DFT results

Y4AsSe3 (I4/mmm) by r²SCAN → cell volume per atom 24 Å³/atom
KMgIrH$_{6}$ (potassium magnesium iridium hydride) (P312) by r²SCAN → cell volume per atom 13 Å³/atom